[HISS] F-decorated regular C-C bond near the interface of SiO2 on polar 4H-SiC faces, model 4, 1.1 Å into the 4H-SiC from interface 1, the Si face, (0001), of 4H-SiC against SiO2 (remark: one site in one model; a metastable level in HSE06; the passivant doesn't stay bonded at the defect; the defect moves or rebonds away from this site; its depth differs with its charge; the same calculation in HSE06 missed its lab check): transition level above valence band of 4H-SiC (0/-1) = 1.35 eV
[PBEsol on HSE06 geometries] monoclinic gallium oxide, Pd-for-Ga substitution (PdGa), charge -1, spin 1, on the Ga site with 6 O at a mean 2.00 Å, about Cs symmetry, nucleus: Pd with 6 O at 2.12 to 2.24 Å, part of the defect and with the most spin (remark: transition-metal guests' couplings missed their lab check; the orbital term is left out, and may be large): isotropic ¹⁰⁵Pd hyperfine coupling a = 56.3 MHz, axial ¹⁰⁵Pd hyperfine coupling b (A∥ = a + 2b) = 3.03 MHz
[HISS + one-dimensional multiphonon theory with HSE06 coupling] w-aluminum nitride, As-for-Al substitution (AsAl), net spin 1 μB at charge +1 and 0 μB at charge 0 (remark: one charge is never the lowest (negative U); one vibration describes it poorly; depends on where the coupling is taken; such values missed their lab check badly, and real capture can be far faster): direct multiphonon capture cross-section at 300 K (hole capture at charge 0) = 9.9e-22 cm²
[r2SCAN ΔSCF on HSE06 geometries] SiO2 on InGaZnO4 (both amorphous, model 2), In atom (bonded to 1 N at 2.10 Å and 4 O at 2.14 to 2.18 Å; bonded to the added N; 0.1 Å into the amorphous InGaZnO4 from the interface) at an O vacancy with added N (charge 0; spin moment 1 μB; 1.8 Å into the amorphous SiO2 from the interface) in a stack (remark: atoms' shifts narrowly missed their lab check; one small model of the interface; the mean of any spin-split line): core-level In 3d binding-energy shift (relative to the mean line inside the amorphous InGaZnO4 without the defect) = -0.03 eV
[HSE06 on r2SCAN geometries] amorphous In-Ga-Zn-O (In:Ga:Zn = 1:4:1), O atom (bonded to 1 In, 1 Ga and 1 Zn; 3.71 Å from the defect) at an O vacancy holding one H (charge -1; as H on metal; the missing O was bonded to 1 In, 1 Ga and 1 Zn; nearest metals Ga at 1.7 Å, In at 2.0 Å, Zn at 2.2 Å, Ga at 3.2 Å and Ga at 3.7 Å) (remark: such values missed their lab check; a learned potential made the glass; metals trap two of the electrons, and in HSE06 such forms are almost never as stable as charge +1): quadrupole coupling C_Q of ¹⁷O = 4.80 MHz
[harmonic transition-state theory on r2SCAN+rVV10//rev-vdW-DF2] decomposition of surface-bound CH3CH2OH to surface-bound CH3CHOH and H on Ir(111) with 7.8 coadsorbed CO per nm², 1.03 nm² cell (remark: the same calculation in rev-vdW-DF2 missed its lab check on clean surfaces' barriers; the layer rearranges into a higher form than its reference, and a lower one may exist): log10 of the forward rate constant in s⁻¹ (200 °C) = 3.0, log10 of the forward rate constant in s⁻¹ (300 °C) = 4.7, log10 of the forward rate constant in s⁻¹ (400 °C) = 5.9, log10 of the backward rate constant in s⁻¹ (300 °C, per site at unit coverages) = 5.1, log10 of the reaction probability per collision from the gas (300 °C, if the layer doesn't block it) = -5.9
[r2SCAN on HSE06 geometries] hexagonal lanthanum oxide, Ni-for-La substitution (NiLa), charge -2, spin 1/2, about C1 symmetry, nucleus: La with 7 O at 2.37 to 2.74 Å and 1 Ni at 3.00 Å, 3.0 Å from the atom with the most spin: net spin on the atom (in its Voronoi cell) = -0.009 electrons
[LC-ωPBE + transition-state theory with a kT/h prefactor] an O vacancy near the interface of SiO2 on the polar faces of GaN, 6.1 Å into the amorphous SiO2 from interface 1, the Ga face, (0001), of GaN against SiO2, total charge 0, reaction: Si-Si + a free H atom → Si• + H-Si, or a bridge of H (remark: one path at one site in one model; not checked against measurements): log10 of the zero-point-corrected reverse rate per second (at 125 °C) = -11.5, log10 of the zero-point-corrected reverse rate per second (at 400 °C) = -1.3
[rev-vdW-DF2] Ag atom adsorbed on the surface of a freestanding 1T-HfS2 monolayer (remark: depends on the cell's size; not checked against measurements): formation energy when neutral (from fcc Ag) = 1.45 eV
[r2SCAN+rVV10] InF3(01-12), reaction In(dmae)2* + F* → In vacancy + InF(dmae)2(g) (dmae = 2-dimethylaminoethoxide) at a top In atom (originally bonded to 6 F), 1.17 nm² cell (remark: not checked against measurements): desorption energy of the etch product = 4.97 eV
[r2SCAN with HSE06 band edges] cubic strontium titanate, Br-for-O substitution (BrO) (remark: a further charge may be stable; this method missed its lab check): highest stable charge = 1 e, lowest stable charge = 0.00 e
[HSE06//r2SCAN+rVV10] initially bare Si(111), with adatoms and rest atoms (2×2), after adsorbing 7.8 Cl per nm², reaction 1/2 Cl2(g) → Cl(surface), 1.53 nm² cell (remark: r2SCAN+rVV10 missed its lab check on metals; a rebuilt layer, which a real surface needn't reach): mean reaction energy (from zero up to this coverage) = -2.54 eV, mean reaction energy (from 5.2 per nm² up to this coverage) = -2.44 eV
[HSE06 hybrid DFT] m-HfO2, Tc substitutional on Hf, charge -1, spin 1, about C1 symmetry, nucleus: Hf with 7 O at 2.04 to 2.24 Å, 3.15 Å from the atom with the most spin: net spin on the atom (in its Voronoi cell) = 0.001 electrons
[HSE06 on r2SCAN geometries] AlP (F-43m), in shear on (111) along [11-2], other stresses relaxed (remark: the same calculation in r2SCAN missed its lab check; another distortion may set in much earlier): ideal shear strength (estimated at r2SCAN's peak strain) = 7.84 GPa
[HSE06 hybrid DFT] rutile tin dioxide, In–Nb complex (InSn–NbSn), in its lowest form at each charge (remark: not checked against measurements): lowest principal value of the elastic dipole (positive if it expands the crystal) (charge 0) = 1.7 eV, middle principal value of the elastic dipole (positive if it expands the crystal) (charge 0) = 1.8 eV, highest principal value of the elastic dipole (positive if it expands the crystal) (charge 0) = 3.5 eV
[rev-vdW-DF2] the reaction AlH(dmap)* → Al(dmap)* + H* on Al/Cu-terminated θ-CuAl2(101), dmap: 1-dimethylamino-2-propoxide: Al-H distance in the transition state (breaking bond) = 2.25 Å, magnitude of the transition state's imaginary frequency (rigid slab) = 250 cm-1, net Bader charge on the adsorbate in the transition state = -0.23 e, zero-point correction to the forward barrier = -0.06 eV